DFT results

(305)[010] STGB in C11b WSi$_{2}$ by RPBE (remark: not checked against measurements; a lower structure may exist) → work of separation 3.03 J/m²
Σ11 (113)[1-10] symmetric tilt grain boundary in fluorite NiSi2 by RPBE (remark: not checked against measurements) → work of separation 1.62 J/m²
(10$\bar{1}$2) TB in WC-type TaN by RPBE (remark: not checked against measurements) → work of separation 4.41 J/m²
the hcp Ru(0001) / 12.3 Si atoms per nm² / hcp Ru(0001) junction, listed from the bottom up, close-packed rows parallel by PBEsol (remark: the same calculation in r2SCAN missed its lab check; an idealized interface; the parted faces rebuild; a lower structure may exist) → work of separation (at the weakest cut) 4.42 J/m²